Task: estimate the PBEsol on HSE06 geometries result for N on O's site next to Si on Y's site in cubic Y2O3 [Ia-3] (charge -1, spin 1/2, on the Y site with 6 O at a mean 2.28 Å, about C1 symmetry, nucleus: Y with 6 O at 2.19 to 2.62 Å, with the most spin) (remark: hardly checked against measurements for such a metal; this charge is never the stable one; the orbital term is left out, and may be large; the isotropic part lacks core polarization).
Answer: ⁸⁹Y isotropic hyperfine coupling constant -79.0 MHz and A_dip(⁸⁹Y) (A∥ = A_iso + 2A_dip) -3.77 MHz